Calculated properties

Q: What does r2SCAN+rVV10//rev-vdW-DF2 give for the reaction Ru(chd)(CO)3* → Ru(chd)(CO)2* + CO* on Al-terminated RuAl(100) precovered with 14.9 Al per nm² (1.61 nm² cell, chd: 1,3-cyclohexadiene) (remark: the same calculation in rev-vdW-DF2 missed its lab check on clean surfaces' barriers; the saddle has no imaginary mode on a rigid slab; the layer is metastable; the top lies below the separated reactants or products)?
A: The transition-state energy relative to the gas-phase reactant is -1.38 eV.

Q: What does DD-r2SCAN give for the C–vacancy complex (C(O)–v(O)) in monoclinic HfO2 (on the O site with 4 Hf neighbours at a mean 2.20 Å and the O site with 3 Hf neighbours at a mean 2.08 Å, net spin 0 μB at charge 0 and 1 μB at charge -1) (remark: such values missed their lab check)?
A: The vertical transition energy for radiative electron capture, initial charge state 0 is 0.54 eV and the E_abs for electron photoemission to the conduction band from q = -1 (vertical) is 2.72 eV.

Task: estimate the r2SCAN+rVV10 result for the reaction WF5* → WF4* + F* (further dissociation; following WF6 → WF5* + F*; the grafted W is bonded to four Ta of the surface) on bare Ta(110) (1.23 nm² cell) (remark: the starting surface has a lower form).
Answer: TS bond length of the W–F bond that is cleaved 2.16 angstrom and lower bound on the imaginary vibrational wavenumber of the transition state 27 cm⁻¹

Q: What does r2SCAN-D4//ωB97X-D3(BJ) give for the gas-phase oxygen transfer Rh(MeCp) + N2O → RhO(MeCp) + N2 (remark: the same calculation in ωB97M-V missed its lab check on activation energies; a far lower saddle may exist)?
A: The Δ‡H at 298 K (triplet PES, referenced to separated reactants) is -79.3 kJ mol⁻¹.

Task: estimate the r2SCAN+rVV10//rev-vdW-DF2 result for the elementary step Al(CH3CH(CH2)CH3)3(ads) → Al(CH3CH(CH2)CH3)2(ads) + CH3CH(CH2)CH3(ads) on I-precovered Al3Sc(111) (mixed Al–Sc termination, 5.4 I nm⁻²) (2.03 nm² cell) (remark: the same calculation in rev-vdW-DF2 missed its lab check on clean surfaces' barriers; the saddle has no imaginary mode on a rigid slab).
Answer: forward barrier E_a,fwd, referenced to the adsorbed reactant 0.91 eV

Task: estimate the harmonic transition-state theory on RPBE//rev-vdW-DF2 result for ZrF4* + H* → ZrF3* + HF* at the Si-terminated (021) facet of ZrSi2, Miller indices referred to axes c < a < b (remark: the path's real top is probably higher; only an estimate, as no saddle converged).
Answer: 200 °C forward rate constant per site at unit coverages, log10(k/s⁻¹) -3.0, 300 °C forward rate constant per site at unit coverages, log10(k/s⁻¹) 0.1, 400 °C forward rate constant per site at unit coverages, log10(k/s⁻¹) 2.3 and log10 of the reverse reaction rate per site in s⁻¹ at unit coverages and 300 °C 9.5

Task: estimate the binary-encounter-Bethe (BEB) theory on G0W0 levels//ωB97X-D3(BJ) result for gaseous Hf(NMe2)2(OH) (name: bis(dimethylamido)(hydroxo)hafnium) (remark: not checked against measurements).
Answer: maximum total electron ionization cross section σ_max 25.3 Å² and electron energy at the peak of the ionisation cross section 72 eV

Q: What does LAK on r2SCAN geometries give for an O atom (bonded to 3 In; 3.75 Å from the defect) at interstitial H (charge -1; as a hydroxyl; nearest metals Ga at 2.4 Å, In at 2.5 Å, In at 2.7 Å, In at 2.9 Å and In at 3.0 Å) in amorphous In-Ga oxide (In:Ga = 2:1) (remark: such values missed their lab check; a learned potential made the glass; the structure isn't a minimum in HSE06; it may ionize in a larger cell; metals trap two of the electrons, and in HSE06 such forms are almost never as stable as charge +1)?
A: The C_Q(¹⁷O) is 5.28 MHz.

Task: estimate the ωB97X-D3(BJ) result for the gas-phase protolysis Al(OH)Cl2 + H2O → Al(OH)2Cl + HCl.
Answer: reacting Al-Cl bond length in reactant 1 2.07 angstrom, Mayer bond order of the first reactant's reacting aluminum–chlorine bond 1.25, net charge on the Al atom in reactant 1 by Hirshfeld partitioning 0.61 e, r(H-O) for the reacting bond of reactant 2 0.96 angstrom and Mayer bond order of the reacting H-O bond in the second reactant 1.00

Q: What does r2SCAN meta-GGA give for an In atom (bonded to 6 O; 3.36 Å from the defect) at an O vacancy holding one H (charge -1; as H on metal; the missing O was bonded to 1 In, 1 Ga and 2 Zn; nearest metals Zn at 1.8 Å, Zn at 1.9 Å, Ga at 2.1 Å, In at 2.4 Å and In at 3.4 Å) in amorphous oxide with a metal composition of In:Ga:Zn = 2:3:1 (remark: such values missed their lab check, which had only other elements; a learned potential made the glass; metals trap two of the electrons, and in HSE06 such forms are almost never as stable as charge +1)?
A: The ¹¹⁵In quadrupole coupling C_Q (eQV_zz/h) is 173 MHz and the quadrupolar asymmetry parameter η_Q is 0.71.

Q: What does ωB97M-V//ωB97X-D3(BJ) give for gaseous Co(iPr-amd)2⁺ (cation of: bis(N,N'-diisopropylacetamidinato)cobalt)?
A: The ground-state spin multiplicity (2S + 1) is 3.

Task: estimate the r2SCAN+rVV10 result for P21/c-phase ZrO2 with 6.25% of the cation sites taken by Sc and 3.12% of the anion sites taken by H (stress-free, one quasi-random Zr30Sc2O62H2 cell).
Answer: mean static dielectric constant at fixed strain 19.1, minimum principal static dielectric constant (clamped, constant strain) 15.9, middle principal static relative permittivity at fixed strain 20.1 and highest principal static k value at fixed strain 21.2

Task: estimate the r2SCAN meta-GGA result for Nb interstitial migration in Ti2AlC (#194).
Answer: m_Nb at the TS 0.16 μB, saddle-point relaxation volume 13.6 Å³, shortest Nb-Ti interatomic distance at the saddle point 2.69 angstrom and shortest Nb-Al interatomic distance at the saddle point 2.72 angstrom

Q: What does DFT (PBEsol) give for a single Pt adatom on monolayer h-BN under 1.5% of biaxial tension (remark: the same calculation in r2SCAN+rVV10 missed its lab check on barriers)?
A: The activation energy for adatom hopping along the easiest direction is 0.807 eV.

Task: estimate the HSE06 hybrid DFT result for Ni interstitial migration in c-BAs (path: the lowest for long-range travel, charge 0) (remark: not checked against measurements).
Answer: isotropic part of the saddle-point elastic dipole tensor relative to the orientation-averaged ground state (positive for expansion) 1.0 eV

Task: estimate the r2SCAN molecular dynamics result for the aluminum recoil atom in AlF3 (α-AlF3 structure, bonded to 6 F, 176-atom cell at 0 K, kicked about 3° off [11-20], 38° from pointing at a bonded neighbour, on a line that passes 0.2 Å from the Al atom 4.8 Å ahead) (remark: not checked against measurements).
Answer: threshold displacement energy for any permanent damage 59.0 eV and TDE for Frenkel pair production (PKA or any other atom) 59.0 eV